{"formula": "monoclinic SrSb₄", "sg": "P2₁/c", "xc": "PET-MAD-S 1.6 (machine-learned potential)", "lowest zone-center optical phonon frequency (negative if imaginary) [cm⁻¹]": 28.50}
{"formula": "monoclinic LiNaBi₂S₄", "sg": "P2/m", "xc": "PBEsol", "lowest zone-center optical phonon frequency (negative if imaginary) [cm⁻¹]": 46.57, "ε_∞ (isotropic average)": 9.247, "static refractive index n(0) averaged over directions": 3.041}
{"formula": "cubic silicon dioxide", "sg": "Ia3̄d", "case": "+1.5% biaxial strain in the (111) plane, other dimensions held", "xc": "PBEsol", "lowest zone-center optical phonon frequency (negative if imaginary) [cm⁻¹]": 51.45, "ε_∞ (isotropic average)": 2.046, "static refractive index n(0) averaged over directions": 1.430, "optical birefringence (extraordinary minus ordinary)": -0.004, "experiment": "unstrained SiO2 (amorphous): electronic permittivity 2.25, refractive index 1.46 (infrared); unstrained SiO2 (quartz, P3121): size of the birefringence 0.009 (amethyst quartz)"}
{"formula": "tetragonal GdBi₂O₄Cl", "sg": "P4/mmm", "case": "-1% biaxial strain in the (001) plane", "xc": "HSE06", "lowest zone-center optical phonon frequency (negative if imaginary) [cm⁻¹]": 58.01}